Computed values

| compound | space group | case | method | remark | result |
|---|---|---|---|---|---|
| MoSi2 | I4/mmm | Pd migration by the vacancy mechanism, on Mo's site, paired with a vacancy of Mo | optB86b-vdW on r2SCAN geometries | not checked against measurements; an upper bound; activation energies built on it missed their lab check | E<sub>m</sub> in the (001) plane 5.85 eV; E<sub>m</sub> (3D), upper bound 6.75 eV; energy of the highest solute–vacancy exchange transition state above the lowest-energy solute–vacancy pair 4.52 eV |
| the Si adatom on Si-terminated C49 TiSi2(110) | - | top atoms shifted to the lowest form found in the cut's own cell | RPBE | the same calculation in r2SCAN missed its lab check on pure metals' adatoms; its lowest form is Si vacancy plus 2 × Si adatom; a lower path may exist; may depend on the cell's size; uses lower magnetic states in which it wasn't relaxed; this form of the face wouldn't be stable in equilibrium | migration energy barrier in the [001] direction 0.83 eV; migration energy barrier E<sub>m</sub> along [001] with respect to the path's lowest metastable configuration 0.38 eV; saddle-point energy for hopping along [001], referenced to the unreconstructed defect 0.70 eV; hopping barrier across [001] 1.10 eV; migration barrier across [001] relative to the lowest metastable state on the path 1.01 eV; E<sub>TS</sub> − E(unreconstructed defect) for migration across [001] 0.97 eV |